{"formula": "TiNbC", "sg": "P-3m1, no. 164", "case": "P-3m1 order with 25% unlike pairs", "xc": "PET-OMat-S (machine-learned potential)", "E − E(P-3m1 order, 12% unlike pairs) [meV per atom]": 17.66}
{"formula": "ordered InP0.5As0.5", "sg": "P-6m2, no. 187", "xc": "PET-MAD-S 1.6 (machine-learned potential)", "E − E(P-3m1 order, 12% unlike pairs) [meV per atom]": 0.537}